trigonal GaBAsSb in P3m1 by PET-MAD-S 1.6 (machine-learned potential) (remark: doubtful: it relaxed to a cell whose proportions differ from the given one's by over 8%; without LO-TO splitting) -> maximum zone-center phonon frequency (no LO-TO splitting) 657 cm-1